Computed values

Within r²SCAN, a Ga atom (bonded to 4 O; 3.24 Å from the defect) at an O vacancy (charge +2; the missing O was bonded to 2 Ga and 1 Zn; nearest metals Zn at 2.2 Å, Ga at 2.3 Å, Ga at 2.3 Å, Ga at 3.0 Å and Ga at 3.2 Å) in amorphous In-Ga-Zn oxide (In:Ga:Zn = 1:2:1) (remark: such values missed their lab check; a learned potential made the glass) is found to have a C_Q (e²qQ/h) of ⁷¹Ga of 8.9 MHz and an electric-field-gradient (EFG) asymmetry η of 0.50.
A Ga atom (bonded to 4 O; 3.91 Å from the defect) at interstitial H (charge -1; as a hydroxyl; nearest metals Ga at 2.4 Å, Ga at 2.4 Å, Zn at 2.6 Å, Zn at 3.1 Å and Zn at 3.1 Å) in am-InGaZnO4 was studied in LAK on r2SCAN geometries (remark: such values missed their lab check; a learned potential made the glass; metals trap two of the electrons, and in HSE06 such forms are almost never as stable as charge +1; includes a lasting rearrangement of the glass), where its C_Q (e²qQ/h) of ⁷¹Ga equals -14.9 MHz.
Within LAK on r2SCAN geometries, a Ga atom (bonded to 4 O at 1.82 to 1.87 Å) in amorphous indium gallium zinc oxide with an atomic ratio of In:Ga:Zn = 1:3:6 (defect-free, quenched sample 1) (remark: such values missed their lab check; a learned potential made the glass) is found to have a C_Q (e²qQ/h) of ⁷¹Ga of 23.8 MHz.
A Ga atom (bonded to 5 O; 2.39 Å from the defect) at interstitial H (charge -1; as a hydroxyl; nearest metals Ga at 2.4 Å, Zn at 2.4 Å, Ga at 2.7 Å, Ga at 2.8 Å and Ga at 2.8 Å) in amorphous ternary oxide containing gallium and zinc in a mole ratio of 1 to 1 was studied in HSE06 on r2SCAN geometries (remark: such values missed their lab check; a learned potential made the glass; metals trap two of the electrons, and in HSE06 such forms are almost never as stable as charge +1; includes a lasting rearrangement of the glass), where its C_Q (e²qQ/h) of ⁷¹Ga equals 21.5 MHz.
Within r2SCAN with semicore states, a Ga atom (bonded to 4 O at 1.80 to 1.89 Å) in amorphous indium gallium zinc oxide with an atomic ratio of In:Ga:Zn = 2:1:1 (defect-free, quenched sample 3) (remark: such values missed their lab check; a learned potential made the glass) is found to have a C_Q (e²qQ/h) of ⁷¹Ga of 20.2 MHz.
A Ga atom (bonded to 5 O; to 4 O without the defect; 2.76 Å from the defect) at interstitial H (charge +1; as a hydroxyl; nearest metals Ga at 2.5 Å, Zn at 2.6 Å, Ga at 2.8 Å, Ga at 3.4 Å and Zn at 3.5 Å) in amorphous ternary oxide containing gallium and zinc in a mole ratio of 5 to 1 was studied in r²SCAN (remark: such values missed their lab check; a learned potential made the glass; includes a lasting rearrangement of the glass), where its C_Q (e²qQ/h) of ⁷¹Ga equals 15.1 MHz and its electric-field-gradient (EFG) asymmetry η equals 0.27.
A Ga atom (bonded to 4 O; 3.37 Å from the defect) at an O vacancy (charge +2; the missing O was bonded to 2 In and 1 Ga; nearest metals In at 2.2 Å, Ga at 2.3 Å, In at 2.6 Å, In at 3.0 Å and Ga at 3.4 Å) in amorphous indium gallium zinc oxide with an atomic ratio of In:Ga:Zn = 3:2:1 was studied in LAK on r2SCAN geometries (remark: such values missed their lab check; a learned potential made the glass), where its C_Q (e²qQ/h) of ⁷¹Ga equals 16.1 MHz.
A Ga atom (bonded to 5 O at 1.84 to 2.13 Å) in amorphous ternary oxide containing indium and gallium in a mole ratio of 3 to 1 (defect-free, quenched sample 2) was studied in r²SCAN (remark: such values missed their lab check; a learned potential made the glass), where its C_Q (e²qQ/h) of ⁷¹Ga equals -14.5 MHz and its electric-field-gradient (EFG) asymmetry η equals 0.71.
Within r2SCAN with semicore states, a Ga atom (bonded to 5 O at 1.88 to 1.98 Å) in amorphous ternary oxide containing indium and gallium in a mole ratio of 1 to 5 (defect-free, quenched sample 1) (remark: such values missed their lab check; a learned potential made the glass) is found to have a C_Q (e²qQ/h) of ⁷¹Ga of -18.2 MHz.
A Ga atom (bonded to 4 O; 3.94 Å from the defect) at interstitial H (charge -1; as H on metal; nearest metals Ga at 1.6 Å, Ga at 1.7 Å, Ga at 2.5 Å, Ga at 2.6 Å and Ga at 3.2 Å) in am-Ga2O3 was studied in LAK on r2SCAN geometries (remark: such values missed their lab check; a learned potential made the glass; usually not the lowest form at this charge), where its C_Q (e²qQ/h) of ⁷¹Ga equals 17.8 MHz.
A Ga atom (bonded to 4 O at 1.81 to 1.89 Å) (the lower in coupling of 2 such) in amorphous indium gallium zinc oxide with an atomic ratio of In:Ga:Zn = 1:3:2 (defect-free, quenched sample 7) was studied in HSE06 on r2SCAN geometries (remark: such values missed their lab check; a learned potential made the glass), where its C_Q (e²qQ/h) of ⁷¹Ga equals -7.2 MHz.
Within r²SCAN, a Ga atom (bonded to 4 O; 3.33 Å from the defect) at interstitial H (charge +1; as a hydroxyl; nearest metals Ga at 2.3 Å, Ga at 2.5 Å, In at 2.7 Å, In at 3.1 Å and In at 3.3 Å) in amorphous ternary oxide containing indium and gallium in a mole ratio of 2 to 1 (remark: such values missed their lab check; a learned potential made the glass; includes a lasting rearrangement of the glass) is found to have a C_Q (e²qQ/h) of ⁷¹Ga of 18.3 MHz and an electric-field-gradient (EFG) asymmetry η of 0.69.